First-principles data

Calculations on a neutral N atom on Si's site in Br-covered Si(001)-2×1 (2.36 nm² cell) with r2SCAN+rVV10 (remark: includes a rearrangement of the surface) yield an average N–host bond length, third atomic layer, between dimer rows of 1.84 Å, an average N–host bond length, third atomic layer, beneath a dimer row of 1.82 Å, a mean nearest-neighbour N–host distance in the fourth atomic layer, between dimer rows of 1.84 Å, a ⟨d(N–host)⟩, layer 4, under a dimer row of 1.83 Å and an average N–host bond length for N in the sixth atomic layer of 1.84 Å.